Calculated properties

compound, case, functional, remark, result
hydroxylated monoclinic HfO2(-111) slab with a terminal OH density of 2.3 nm⁻² and a bridging OH density of 2.3 nm⁻², "reaction O-H* + HfCl4 → O-HfCl3* + HCl at a full inhibitor layer of butanethiol (bound by BuSH + OH* → C4H9S* + H2O; 3.8 per nm²), less one molecule per cell,, 1.31 nm² of surface per supercell", HSE06-D3(BJ)//r2SCAN+rVV10, "not checked against measurements; from a constrained structure, not a true saddle", "transition-state energy relative to the separated reactants -1.66 eV; energy barrier with respect to the adsorbed state 0.70 eV; change in transition-state energy due to the inhibitor (inhibited − uninhibited, most favorable site on each) 0.99 eV"
bare (100) face of TiN, "reaction MoO2Cl2 → MoO2Cl* + Cl* at a full inhibitor layer of isopropanol (bound by iPrOH → C3H7O* + ½ H2; 5.0 per nm²), 1.78 nm² supercell, gas pressure 10 Pa", transition-state theory on optB88-vdW//r2SCAN+rVV10, "not checked against measurements; from a constrained structure, not a true saddle; its electronic state is in doubt; the adsorbed precursor is ionized, so this holds only at about one per cell; the top may be a constrained point on the way into the layer; with estimated vibrations", log10 of the rate constant from the adsorbed state in s⁻¹ at 400 °C 3.8
low-cristobalite SiO2(101) carrying 4.9 surface-bound NH2 species per nm², "reaction N-H* + Hf(NEtMe)4 → N-Hf(NEtMe)3* + HNEtMe (Hf(NEtMe)4 = tetrakis(ethylmethylamido)hafnium), 1.63 nm² of surface per supercell", r2SCAN+rVV10, "this method missed its lab check on barriers; the slab has a lower form; the surface is metastable, as it has a lower form", energy barrier with respect to the adsorbed state 0.40 eV; transition-state energy relative to the separated reactants -0.52 eV
bare Ru(0001) slab, "reaction [C6H9]* + RuO4 → [C6H9]O2RuO2* at a full inhibitor layer of 1-hexyne (bound by BuCCH → C6H9* + ½ H2; 6.3 per nm²), less one molecule per cell,, 1.57 nm² of surface per supercell", r2SCAN+rVV10, not checked against measurements; the top may be a constrained point on the way into the layer, transition-state energy relative to the separated reactants -0.65 eV
bare W(110) slab, "reaction Hf(NMe2)4 → C8H23HfN4* + H* (by C-H scission; Hf(NMe2)4 = tetrakis(dimethylamido)hafnium) at a full inhibitor layer of FC6H4NH2 (bound by FC6H4NH2 → C6H5NF* + ½ H2; 2.7 per nm²), less one molecule per cell,, 1.48 nm² of surface per supercell", optB88-vdW//r2SCAN+rVV10, not checked against measurements, "transition-state energy relative to the separated reactants -0.78 eV; energy barrier with respect to the adsorbed state 0.42 eV; change in transition-state energy due to the inhibitor (inhibited − uninhibited, most favorable site on each) 2.15 eV; reaction energy from the separated reactants to the adsorbed products -1.65 eV"
bare Cu(111) slab, "reaction [C6H5N]H* + Cu(hfac)2 → [C6H5N]Cu(hfac)* + Hhfac (Cu(hfac)2 = bis(hexafluoroacetylacetonato)copper) at a full inhibitor layer of aniline (bound by aniline → C6H6N* + ½ H2; 5.4 per nm²), 1.48 nm² supercell, gas pressure 10 Pa", transition-state theory on r2SCAN+rVV10, "not checked against measurements; a lower path may exist; crowded by its periodic images; from a constrained structure, not a true saddle; the final products' energy is unknown; with estimated vibrations", "common logarithm of the net per-site reaction rate in s⁻¹ at 150 °C, competition from other reactions ignored -58.6; common logarithm of the net per-site reaction rate in s⁻¹ at 250 °C, competition from other reactions ignored -47.6; common logarithm of the net per-site reaction rate in s⁻¹ at 350 °C, competition from other reactions ignored -40.1"
"Cu2O(100) with 5.6 bridging OH/nm² standing in for copper's native oxide, carrying the product of the reaction O-H* + MoF6 → O-MoF5* + HF", "H2 adsorbed, 1.43 nm² of surface per supercell", r2SCAN+rVV10, not checked against measurements; the precursor's own reaction is doubtful, molecular adsorption energy (negative if bound) -0.06 eV
amorphous Ta2O5 with 4.7 OH/nm² after O-H* + Mo(C6H6)2 → O-Mo(C6H6)(C6H6·H)*, "reaction Mo(C6H6)(C6H6·H)* + H2 → Mo(C6H6·H)(H2)* + C6H6 (with the co-reactant's H-H bond parted), 1.27 nm² of surface per supercell", rev-vdW-DF2//r2SCAN+rVV10, not checked against measurements; one patch of a glass that a learned potential made; the slab has a lower form, energy of the separated products relative to the separated reactants 1.09 eV
amorphous Al2O3 surface with an OH density of 7.2 nm⁻², "reaction O-[C8H11O2Si]* + MoCl5 → O-MoCl4* + [C8H11O2Si]Cl at a full inhibitor layer of trimethoxy(phenyl)silane (bound by SiPh(OMe)3 + H* → SiC8H11O2* + CH4O; 1.8 per nm²), less one molecule per cell,, 1.11 nm² supercell, gas pressure 10 Pa", transition-state theory on HSE06-D3(BJ)//r2SCAN+rVV10, not checked against measurements; an unconfirmed saddle; one patch of a glass that a learned potential made; the slab has a lower form; with estimated vibrations, "common logarithm of the net per-site reaction rate in s⁻¹ at 250 °C, competition from other reactions ignored 0.1; common logarithm of the net per-site reaction rate in s⁻¹ at 400 °C, competition from other reactions ignored 2.1; common logarithm of the net per-site reaction rate in s⁻¹ at 550 °C, competition from other reactions ignored 1.6"
bare Mo(110) slab, "(1,3-cyclohexadiene)(p-cymene)ruthenium adsorbed, 1.12 nm² of surface per supercell", rev-vdW-DF2//r2SCAN+rVV10, this method missed its lab check on desorption; crowded by its periodic images; the adsorbed molecule has a nearly broken bond, molecular adsorption energy (negative if bound) -4.88 eV